1. wurtzite GaN, Al–Mn defect pair (Al_{Ga}–Mn_{Ga}), charge -1, spin 5/2, about C1 symmetry, nucleus: Ga with 4 N at 1.91 to 1.96 Å, 3.19 Å from the atom with the most spin: PBEsol on HSE06 geometries quadrupole coupling eQVzz/h of ⁶⁹Ga -9.58 MHz, net spin on the atom (in its Voronoi cell) 0.010 electrons
2. beta-Ga₂O₃, In–Li defect pair (In_{Ga}–Li_{Ga}), charge -1, spin 1/2, on the Ga site with 4 O at a mean 1.84 Å and the Ga site with 6 O at a mean 2.00 Å, about C1 symmetry, nucleus: Ga with 6 O at 1.92 to 2.07 Å, 1.98 Å from the atom with the most spin: HSE06 hybrid DFT (remark: the sign means little, as η is near 1) quadrupole coupling eQVzz/h of ⁶⁹Ga -5.11 MHz, field-gradient asymmetry η 0.96